Computed values

We ran r2SCAN on r2SCAN+rVV10 geometries on a Cl atom (in Cl2Si; bonded to Si; one of 2 alike) of reacted SiCl4 (split into Cl2Si (on O) and 2 × Cl (on Ga)) on pristine (010) facet of β-phase Ga2O3 (coverage 0.73 per nm²) (remark: the surface is metastable, as it has a lower form; other products may be lower) and found that its initial-state Bader charge of Cl (no core hole) is -0.74 e, its Bader atomic charge q(Cl) in the core-hole final state, hole charge counted is 0.03 e, its screening electrons gained by the adsorbate with the core hole (Bader count, which overstates charge transfer) is 0.22 and its range of initial-state Cl 2p3/2 core-level shifts among like atoms (max − min) is 0.10 eV. We ran r²SCAN on Cl migration by the interstitial mechanism in Ta2AlC [P63/mmc] (at the highest saddle for diffusion within the (001) plane, Cl next to 3 Al and 3 Ta and 1 C, host Al displaced off the lattice sites) and found that its QTAIM atomic charge q(Cl) is -1.29 e and its volume of the Cl atom's Bader basin is 16.7 Å3. When a Cl atom (bonded to Hf; Cl-Hf 2.33 Å) of intact adsorbed HfCl4 on fluorinated wurtzite ZnO(10-10) with 11.9 F per nm² (coverage 0.75 per nm²) is calculated with r2SCAN on r2SCAN+rVV10 geometries (remark: the surface is metastable, as it has a lower form; at best metastable, as a reacted form is lower; a bond of the surface opens), the initial-state Bader charge of Cl (no core hole) is -0.59 e, the Bader atomic charge q(Cl) in the core-hole final state, hole charge counted is 0.11 e and the screening electrons gained by the adsorbate with the core hole (Bader count, which overstates charge transfer) is 0.25. When Cl trapped at a vacancy of Nb in NbB2 [P6/mmm] (Cl next to 10 B and 2 Nb) is calculated with r²SCAN (remark: the real crystal is probably full of vacancies, unlike this ideal one), the QTAIM atomic charge q(Cl) is -0.55 e and the volume of the Cl atom's Bader basin is 13.4 Å3.